Simulation summary

Formula  System  Method  Remark  Result
Sr in place of Hf paired with a vacancy of O at the 180° domain wall on (010) in polar orthorhombic (Pca21) Hf0.5Zr0.5O2  with the tetragonal pattern reversed and the polar layers in register, which is locally Pbca, cations ordered in planes that alternate along c, charge 0, defect at (0, 0, 0) and (0.25, -0.25, -0.25) of the non-polar parent's cell, 3-fold O site, one defect per 53 Å² of wall  r²SCAN+rVV10  the defect changes its form as the wall passes  smallest Sr bond length, most stable domain-wall configuration 2.38 Å; Sr Bader charge at the energetically favoured wall site 1.60 e
Pca2₁ ZrO2:N (3.12% anion-site substitution, 1.56% of O sites vacant for charge compensation)  Zr32O61N2 cell at its equilibrium lattice parameters  HSE06  -  average clamped static dielectric constant 24.6; εa at fixed strain (static, long axis) 21.2; low-frequency dielectric constant along [010], clamped cell 25.7; clamped static relative permittivity along the polar axis c 27.0
amorphous InGaZnO4 (cooled at 3 K/ps)  In atom (bonded to 5 O; 2.72 Å from the defect) at an O vacancy (charge 0; the missing O was bonded to 3 In and 1 Zn; nearest metals In at 1.4 Å, In at 2.0 Å, In at 2.7 Å, Zn at 2.7 Å and Ga at 3.1 Å)  r²SCAN  not checked against measurements; a learned potential made the glass; it may ionize in a larger cell; with the core hole its sign may differ  ΔEB(In 1s, initial state) with respect to the pristine-film In average 0.17 eV; initial-state In 1s core-level binding energy shift relative to the same atom in the defect-free structure 0.19 eV
splitting of a free HfH2Cl molecule into neutral HfH2 and Cl fragments  -  PBE0-D3(BJ)//ωB97X-D3(BJ)  not checked against measurements  bond cleavage energy at 0 K 5.44 eV